Computed values

- reaction Hf(CH3)2Cp2(g) + 1/2 Si2H6(g) → HfSi(s) + 2 CpH(g) + 1/2 C2H4(g) + 1/2 H2(g) + CH4(g): rev-vdW-DF2 (remark: this method missed its lab check, putting depositions too far uphill) ZPE-uncorrected reaction energy (electronic energies only) 0.35 eV, reaction free energy at 200 °C with each gas at 1 bar -1.18 eV, reaction free energy at 300 °C with each gas at 1 bar -1.50 eV, reaction free energy at 400 °C with each gas at 1 bar -1.82 eV
- the reaction 1/3 [CuCl]3(g) + 1/2 CH3CH(CH3)OH(g) → Cu(s) + 1/2 CH3C(CH3)O(g) + HCl(g): optB88-vdW//rev-vdW-DF2 (remark: this method missed its lab check, putting depositions too far uphill) ZPE-uncorrected reaction energy (electronic energies only) 0.17 eV, reaction free energy at 200 °C with each gas at 1 bar -0.36 eV, reaction free energy at 300 °C with each gas at 1 bar -0.45 eV, reaction free energy at 400 °C with each gas at 1 bar -0.54 eV
- reaction Rh(MeCp)(chd)(g) + 3/2 O3(g) → Rh(s) + cyclo[C(CH2)CHCHCHCH](g) + C6H6(g) + 3/2 O2(g) + 3/2 H2O(g), chd: 1,3-cyclohexadiene: rev-vdW-DF2 (remark: this method missed its lab check, putting depositions too far uphill) ZPE-uncorrected reaction energy (electronic energies only) -4.48 eV, reaction free energy at 200 °C with each gas at 1 bar -6.41 eV, reaction free energy at 300 °C with each gas at 1 bar -6.80 eV, reaction free energy at 400 °C with each gas at 1 bar -7.18 eV
- the reaction Co(tmeda)Cl2(g) + 4/7 N2O(g) → Co(s) + 6/7 tmeda(g) + 2/7 HCN(g) + 4/7 CO(g) + 4/7 N2(g) + 2 HCl(g), tmeda: tetramethylethylenediamine: r2SCAN+rVV10//rev-vdW-DF2 (remark: this method missed its lab check, putting depositions too far uphill) ZPE-uncorrected reaction energy (electronic energies only) 1.68 eV, reaction free energy at 200 °C with each gas at 1 bar -0.57 eV, reaction free energy at 300 °C with each gas at 1 bar -0.96 eV, reaction free energy at 400 °C with each gas at 1 bar -1.35 eV
- overall W(s) deposition reaction from WO2Cl2(g) and H2(g), releasing O2(g) and 2 HCl(g): rev-vdW-DF2 (remark: this method missed its lab check, putting depositions too far uphill) ZPE-uncorrected reaction energy (electronic energies only) 5.63 eV, reaction free energy at 200 °C with each gas at 1 bar 4.98 eV, reaction free energy at 300 °C with each gas at 1 bar 4.85 eV, reaction free energy at 400 °C with each gas at 1 bar 4.72 eV
- reaction 2 NiCp2(g) + 3 Al(CH3)3(g) → Ni2Al3(s) + 69/14 CpH(g) + 61/14 CH4(g): optB88-vdW//rev-vdW-DF2 (remark: this method missed its lab check, putting depositions too far uphill) ZPE-uncorrected reaction energy (electronic energies only) -4.99 eV, reaction free energy at 200 °C with each gas at 1 bar -6.59 eV, reaction free energy at 300 °C with each gas at 1 bar -6.92 eV, reaction free energy at 400 °C with each gas at 1 bar -7.23 eV
- reaction MoOCl4(g) + 3 SiH3N(CH3)2(g) → MoSi2(s) + SiCl4(g) + 3 CH3NCH2(g) + 5 H2(g) + H2O(g): r2SCAN+rVV10//rev-vdW-DF2 (remark: this method missed its lab check, putting depositions too far uphill) ZPE-uncorrected reaction energy (electronic energies only) 0.43 eV, reaction free energy at 200 °C with each gas at 1 bar -3.48 eV, reaction free energy at 300 °C with each gas at 1 bar -4.18 eV, reaction free energy at 400 °C with each gas at 1 bar -4.89 eV
- 5 Ti(C6H6)2 (g) + 12 SiHCl3 (g) → Ti5Si3 (s) + 10 C6H6 (g) + 9 SiCl4 (g) + 6 H2 (g): r2SCAN+rVV10//rev-vdW-DF2 (remark: this method missed its lab check, putting depositions too far uphill) ZPE-uncorrected reaction energy (electronic energies only) -5.54 eV, reaction free energy at 200 °C with each gas at 1 bar -9.60 eV, reaction free energy at 300 °C with each gas at 1 bar -10.41 eV, reaction free energy at 400 °C with each gas at 1 bar -11.22 eV
- reaction 3/4 ZrSi2(s) + SiHCl3(g) → 5/2 Si(s) + 3/4 ZrCl4(g) + 1/2 H2(g): optB88-vdW//rev-vdW-DF2 (remark: this method missed its lab check, putting depositions too far uphill) ZPE-uncorrected reaction energy (electronic energies only) -0.73 eV, reaction free energy at 200 °C with each gas at 1 bar -0.90 eV, reaction free energy at 300 °C with each gas at 1 bar -0.93 eV, reaction free energy at 400 °C with each gas at 1 bar -0.96 eV
- the reaction Cu(P(CH3)3)(acac)(g) + 2 Al(CH3)3(g) → CuAl(s) + Al(acac)(CH3)2(g) + P(CH3)3(g) + 4 CH3(g), acac: acetylacetonate: RPBE//rev-vdW-DF2 (remark: this method missed its lab check, putting depositions too far uphill) ZPE-uncorrected reaction energy (electronic energies only) 4.26 eV, reaction free energy at 200 °C with each gas at 1 bar 2.18 eV, reaction free energy at 300 °C with each gas at 1 bar 1.82 eV, reaction free energy at 400 °C with each gas at 1 bar 1.47 eV
- reaction 13/4 W(s) + Al(CH3)3(g) → 1/4 WAl4(s) + 3 WC(s) + 9/2 H2(g): optB88-vdW//rev-vdW-DF2 (remark: this method missed its lab check, putting depositions too far uphill) ZPE-uncorrected reaction energy (electronic energies only) -0.28 eV, reaction free energy at 200 °C with each gas at 1 bar -2.45 eV, reaction free energy at 300 °C with each gas at 1 bar -2.74 eV, reaction free energy at 400 °C with each gas at 1 bar -3.03 eV
- the reaction Ir(cod)Cp(g) + 33/2 O2(g) → Ir(s) + 13 CO2(g) + 3/2 H2(g) + 7 H2O(g), cod: 1,5-cyclooctadiene: r2SCAN+rVV10//rev-vdW-DF2 (remark: this method missed its lab check, putting depositions too far uphill) ZPE-uncorrected reaction energy (electronic energies only) -67.80 eV, reaction free energy at 200 °C with each gas at 1 bar -70.16 eV, reaction free energy at 300 °C with each gas at 1 bar -70.68 eV, reaction free energy at 400 °C with each gas at 1 bar -71.21 eV
- the reaction Co(iPr-amd)2(g) + 5 SiH2Cl2(g) → CoSi2(s) + 3 SiCl2(g) + 6 C2H2(g) + 4 HCN(g) + 12 H2(g) + 4 HCl(g), iPr-amd: N,N'-diisopropylacetamidinate: optB88-vdW//rev-vdW-DF2 (remark: this method missed its lab check, putting depositions too far uphill) ZPE-uncorrected reaction energy (electronic energies only) 30.08 eV, reaction free energy at 200 °C with each gas at 1 bar 11.24 eV, reaction free energy at 300 °C with each gas at 1 bar 7.98 eV, reaction free energy at 400 °C with each gas at 1 bar 4.69 eV
- reaction Pt(MeCp)(CH3)3(g) + 41/2 O3(g) → Pt(s) + 9 CO2(g) + 11/2 H2(g) + 41/2 O2(g) + 5/2 H2O(g): optB88-vdW//rev-vdW-DF2 (remark: this method missed its lab check, putting depositions too far uphill) ZPE-uncorrected reaction energy (electronic energies only) -69.75 eV, reaction free energy at 200 °C with each gas at 1 bar -80.53 eV, reaction free energy at 300 °C with each gas at 1 bar -82.66 eV, reaction free energy at 400 °C with each gas at 1 bar -84.75 eV
- reaction Ti(CH3)2Cp2(g) + 31/3 SiH2Cl2(g) → TiSi2(s) + 25/3 SiCl2(g) + 6 C2H4(g) + 13/3 H2(g) + 4 HCl(g): rev-vdW-DF2 (remark: this method missed its lab check, putting depositions too far uphill) ZPE-uncorrected reaction energy (electronic energies only) 15.37 eV, reaction free energy at 200 °C with each gas at 1 bar 7.01 eV, reaction free energy at 300 °C with each gas at 1 bar 5.35 eV, reaction free energy at 400 °C with each gas at 1 bar 3.69 eV
- reaction CoCp2(g) + 3 Al(C2H5)3(g) → CoAl(s) + 2 AlCp(g) + 6 C2H4(g) + 3 C2H6(g) + 3/2 H2(g): r2SCAN+rVV10//rev-vdW-DF2 (remark: this method missed its lab check, putting depositions too far uphill) ZPE-uncorrected reaction energy (electronic energies only) 4.08 eV, reaction free energy at 200 °C with each gas at 1 bar -1.61 eV, reaction free energy at 300 °C with each gas at 1 bar -2.67 eV, reaction free energy at 400 °C with each gas at 1 bar -3.70 eV
- the reaction 3/4 Pt(s) + N2O(g) → 1/4 Pt3O4(s) + N2(g): rev-vdW-DF2 (remark: not checked against measurements) ZPE-uncorrected reaction energy (electronic energies only) -1.22 eV, reaction free energy at 200 °C with each gas at 1 bar -1.18 eV, reaction free energy at 300 °C with each gas at 1 bar -1.16 eV, reaction free energy at 400 °C with each gas at 1 bar -1.15 eV
- reaction NiCp2(g) + SiH2I2(g) → NiSi(s) + 2 CpH(g) + I2(g): rev-vdW-DF2 (remark: this method missed its lab check, putting depositions too far uphill) ZPE-uncorrected reaction energy (electronic energies only) -0.77 eV, reaction free energy at 200 °C with each gas at 1 bar -1.24 eV, reaction free energy at 300 °C with each gas at 1 bar -1.36 eV, reaction free energy at 400 °C with each gas at 1 bar -1.47 eV
- the reaction Ru(acac)2(CO)2(g) + 6 AlH3(N(CH3)3)(g) → RuAl6(s) + 2 CH3CCC(CH3)O(g) + 6 N(CH3)3(g) + 2 CO(g) + 8 H2(g) + 2 H2O(g), acac: acetylacetonate: optB88-vdW//rev-vdW-DF2 (remark: this method missed its lab check, putting depositions too far uphill) ZPE-uncorrected reaction energy (electronic energies only) 5.17 eV, reaction free energy at 200 °C with each gas at 1 bar -3.96 eV, reaction free energy at 300 °C with each gas at 1 bar -5.75 eV, reaction free energy at 400 °C with each gas at 1 bar -7.54 eV
- reaction NiCp(NO)(g) + 23/2 O3(g) → Ni(s) + 5 CO2(g) + 1/2 N2(g) + 23/2 O2(g) + 5/2 H2O(g): rev-vdW-DF2 (remark: this method missed its lab check, putting depositions too far uphill) ZPE-uncorrected reaction energy (electronic energies only) -41.42 eV, reaction free energy at 200 °C with each gas at 1 bar -46.00 eV, reaction free energy at 300 °C with each gas at 1 bar -47.00 eV, reaction free energy at 400 °C with each gas at 1 bar -47.98 eV
- reaction 3 Ni(s) + SiH(CH3)3(g) → Ni3Si(s) + 1/2 C(s) + 5/2 CH4(g): r2SCAN+rVV10//rev-vdW-DF2 (remark: not checked against measurements) ZPE-uncorrected reaction energy (electronic energies only) -2.11 eV, reaction free energy at 200 °C with each gas at 1 bar -2.86 eV, reaction free energy at 300 °C with each gas at 1 bar -3.02 eV, reaction free energy at 400 °C with each gas at 1 bar -3.17 eV
- reaction Sc(acac)3(g) + SiHCl3(g) → ScSi(s) + 9/2 C2H2(g) + 6 CO(g) + 5 H2(g) + 3 HCl(g), acac: acetylacetonate: r2SCAN+rVV10//rev-vdW-DF2 (remark: this method missed its lab check, putting depositions too far uphill) ZPE-uncorrected reaction energy (electronic energies only) 29.22 eV, reaction free energy at 200 °C with each gas at 1 bar 15.55 eV, reaction free energy at 300 °C with each gas at 1 bar 13.15 eV, reaction free energy at 400 °C with each gas at 1 bar 10.74 eV
- the reaction Ru(Me-amd)2(CO)2(g) + 3/2 SiH4(g) → Ru(s) + 3/2 SiH3N(C(CH3)(NCH3))(CH3)(g) + 1/2 C2H6(g) + CH2NH(g) + 2 CO(g), Me-amd: N,N'-dimethylacetamidinate: r2SCAN+rVV10//rev-vdW-DF2 (remark: this method missed its lab check, putting depositions too far uphill) ZPE-uncorrected reaction energy (electronic energies only) 1.61 eV, reaction free energy at 200 °C with each gas at 1 bar -0.33 eV, reaction free energy at 300 °C with each gas at 1 bar -0.72 eV, reaction free energy at 400 °C with each gas at 1 bar -1.11 eV
- overall reaction TaBr5(g) + 5/3 (CH3)3CNH2(g) -> TaN(s) + 5/3 CH3C(CH2)CH3(g) + 1/3 N2(g) + 5 HBr(g): rev-vdW-DF2 (remark: this method missed its lab check, putting depositions too far uphill) ZPE-uncorrected reaction energy (electronic energies only) 3.85 eV, reaction free energy at 200 °C with each gas at 1 bar 0.27 eV, reaction free energy at 300 °C with each gas at 1 bar -0.33 eV, reaction free energy at 400 °C with each gas at 1 bar -0.92 eV
- reaction ScCp3(g) + 63/5 Al(CH3)2Cl(g) → Al3Sc(s) + 33/10 AlCp(g) + 63/10 Al(CH3)Cl2(g) + 3/2 H2(g) + 87/5 CH3(g): RPBE//rev-vdW-DF2 (remark: this method missed its lab check, putting depositions too far uphill) ZPE-uncorrected reaction energy (electronic energies only) 34.16 eV, reaction free energy at 200 °C with each gas at 1 bar 23.28 eV, reaction free energy at 300 °C with each gas at 1 bar 21.41 eV, reaction free energy at 400 °C with each gas at 1 bar 19.56 eV
- reaction 2 Co(acac)2(g) + 7 SiCl4(g) → Co2Si(s) + 6 SiCl2(g) + 6 C2H2(g) + 8 CO(g) + 16 HCl(g), acac: acetylacetonate: RPBE//rev-vdW-DF2 (remark: this method missed its lab check, putting depositions too far uphill) ZPE-uncorrected reaction energy (electronic energies only) 40.41 eV, reaction free energy at 200 °C with each gas at 1 bar 17.01 eV, reaction free energy at 300 °C with each gas at 1 bar 12.77 eV, reaction free energy at 400 °C with each gas at 1 bar 8.53 eV
- reaction 2 Al(C2H5)3(g) + 1/3 Ru3(CO)12(g) → RuAl2(s) + 6 C2H4(g) + 4 CO(g) + 3 H2(g): optB88-vdW//rev-vdW-DF2 (remark: this method missed its lab check, putting depositions too far uphill) ZPE-uncorrected reaction energy (electronic energies only) 6.57 eV, reaction free energy at 200 °C with each gas at 1 bar -1.24 eV, reaction free energy at 300 °C with each gas at 1 bar -2.64 eV, reaction free energy at 400 °C with each gas at 1 bar -4.02 eV
- reaction HfI4(g) + 4 SiH4(g) → HfSi2(s) + 2 SiI2(g) + 8 H2(g): rev-vdW-DF2 (remark: this method missed its lab check, putting depositions too far uphill) ZPE-uncorrected reaction energy (electronic energies only) 2.66 eV, reaction free energy at 200 °C with each gas at 1 bar -0.40 eV, reaction free energy at 300 °C with each gas at 1 bar -0.97 eV, reaction free energy at 400 °C with each gas at 1 bar -1.56 eV
- the reaction MoOCl4(g) + 2 Al(CH3)3(g) → Mo(s) + 2 Al(CH3)Cl2(g) + CO(g) + 3 CH4(g): rev-vdW-DF2 (remark: this method missed its lab check, putting depositions too far uphill) ZPE-uncorrected reaction energy (electronic energies only) -3.54 eV, reaction free energy at 200 °C with each gas at 1 bar -5.22 eV, reaction free energy at 300 °C with each gas at 1 bar -5.56 eV, reaction free energy at 400 °C with each gas at 1 bar -5.89 eV
- the reaction 5 Ta(CH3)3Cl2(g) + 25/4 N2H4(g) → Ta5N6(s) + 13/4 N2(g) + 15 CH4(g) + 10 HCl(g): optB88-vdW//rev-vdW-DF2 (remark: this method missed its lab check, putting depositions too far uphill) ZPE-uncorrected reaction energy (electronic energies only) -19.41 eV, reaction free energy at 200 °C with each gas at 1 bar -29.77 eV, reaction free energy at 300 °C with each gas at 1 bar -31.55 eV, reaction free energy at 400 °C with each gas at 1 bar -33.32 eV
- reaction Ru(C6H6)(chd)(g) + Al(C2H5)3(g) → RuAl(s) + 2 C6H6(g) + 3 C2H4(g) + 5/2 H2(g), chd: 1,3-cyclohexadiene: r2SCAN+rVV10//rev-vdW-DF2 (remark: this method missed its lab check, putting depositions too far uphill) ZPE-uncorrected reaction energy (electronic energies only) 0.69 eV, reaction free energy at 200 °C with each gas at 1 bar -3.37 eV, reaction free energy at 300 °C with each gas at 1 bar -4.08 eV, reaction free energy at 400 °C with each gas at 1 bar -4.78 eV
- the reaction Ni(iPr-amd)2(g) + 2 SiH2I2(g) → NiSi2(s) + 2 CH3CH(CH3)NCHCH3(g) + 2 CH3CN(g) + C2H2(g) + 2 H2(g) + 4 HI(g), iPr-amd: N,N'-diisopropylacetamidinate: rev-vdW-DF2 (remark: this method missed its lab check, putting depositions too far uphill) ZPE-uncorrected reaction energy (electronic energies only) 6.60 eV, reaction free energy at 200 °C with each gas at 1 bar -0.10 eV, reaction free energy at 300 °C with each gas at 1 bar -1.29 eV, reaction free energy at 400 °C with each gas at 1 bar -2.47 eV